DFT results

tetragonal BeCr2O7 (space group I4_1, no. 80) was studied in r²SCAN+U, where its net magnetization equals 0.00 μ_B/atom. Within DFT-r2SCAN, hexagonal U3ZrSb5 (space group P6_3/mcm, no. 193) is found to have a net magnetization of 0.89 μ_B/atom. Within DFT-r2SCAN, tetragonal Cd4OF6 (space group P4_2/nmc, no. 137) is found to have a net magnetization of 0.00 μ_B/atom. Y2Fe8Co9 (space group P6/mmm) was studied in DFT-r2SCAN, where its net magnetization equals 1.91 μ_B/atom. cubic Zr3InB (space group Pm-3m, no. 221) was studied in DFT-r2SCAN, where its net magnetization equals 0.00 μ_B/atom. hexagonal lutetium oxyselenide (Lu2O2Se) (space group P6_3/mmc, no. 194) was studied in rev-vdW-DF2, where its net magnetization equals 0.00 μ_B/atom. Within DFT-r2SCAN, monoclinic V(PO4)(OH) (space group C2/c, no. 15) (remark: the magnetic order is undecided) is found to have a net magnetization of 0.12 μ_B/atom. LiNi2O4 (space group Imma) was studied in DFT-r2SCAN, where its net magnetization equals 0.14 μ_B/atom. Within DFT-r2SCAN, hexagonal Li2Nb2CN2 (space group P6_3mc, no. 186) is found to have a net magnetization of 0.00 μ_B/atom. Within r²SCAN+rVV10, tetragonal Tl2CdGeSe4 (space group I-42m, no. 121) is found to have a net magnetization of 0.00 μ_B/atom. Within DFT-r2SCAN, cubic RbAgHgF6 (space group F-43m, no. 216) (remark: the magnetic order is undecided) is found to have a net magnetization of 0.04 μ_B/atom. Within DFT-PBE, rhombohedral chromium(III) oxyhydroxide (CrO(OH)) (space group R3m, no. 160) is found to have a net magnetization of 0.00 μ_B/atom. Within DFT-r2SCAN, tetragonal Na2AgF6 (space group P4_2/mnm, no. 136) (remark: the magnetic order is undecided) is found to have a net magnetization of 0.11 μ_B/atom. orthorhombic NiIrB (space group Fdd2, no. 43) was studied in DFT-r2SCAN (remark: the magnetic order is undecided), where its net magnetization equals 0.12 μ_B/atom. hexagonal Zr2TiNbAl2 (space group P-6m2, no. 187) was studied in DFT-r2SCAN, where its net magnetization equals 0.00 μ_B/atom. Sr2NiIrO6 (space group I4/m) was studied in r²SCAN+U, where its net magnetization equals 0.00 μ_B/atom. GdPt2Ge2 (space group I4/mmm) was studied in DFT-r2SCAN, where its net magnetization equals 0.00 μ_B/atom. Within DFT-r2SCAN, orthorhombic Ir5Si3 (space group Pbam, no. 55) is found to have a net magnetization of 0.00 μ_B/atom. α-lithium boronitride was studied in r²SCAN+rVV10, where its net magnetization equals 0.00 μ_B/atom. Within DFT-PBE, tetragonal PrBe2Si2 (space group I4/mmm, no. 139) (remark: 4f moments left out) is found to have a net magnetization of 0.00 μ_B/atom. Cs4AuI3 (space group Pm-3m) was studied in r²SCAN+rVV10, where its net magnetization equals 0.00 μ_B/atom. Within r²SCAN+U, triclinic LiV(PO4)F2 (space group P-1, no. 2) (remark: the magnetic order is undecided) is found to have a net magnetization of 0.11 μ_B/atom. Within DFT-r2SCAN, tetragonal LaZn2Al2 (space group I4/mmm, no. 139) is found to have a net magnetization of 0.00 μ_B/atom. GdO(OH) (space group Pnma) was studied in DFT-r2SCAN, where its net magnetization equals 0.00 μ_B/atom.